Calculated properties

Crystal; Space group; Functional; Result
CoTiY; No. 129; r²SCAN; magnetic moment 0.00 μB/atom
HfNb2Be9; R-3m; r²SCAN; "unscreened plasma energy of free electrons 3.24 eV; least unscreened plasma energy over polarisations 2.85 eV; lowest plasmon 19.10 eV; plasmonic quality −ε1/ε2 at 633 nm 0.08; sunlight absorbed by an opaque piece 41 %; daylight through a 10 nm film 25 %"
PuCa2RbCl8; No. 10; r²SCAN+rVV10; "nearest neighbours (Ca–Cl) 2.70 Å; nearest neighbours (Pu–Cl) 2.70 Å; nearest neighbours (Rb–Cl) 3.09 Å"
PtTaSe5; No. 63; r²SCAN+rVV10; "absorption of a small sphere in water (400 to 700 nm) 14 μm²/μm³; absorption of a small sphere in water (700 to 1350 nm) 5.7 μm²/μm³"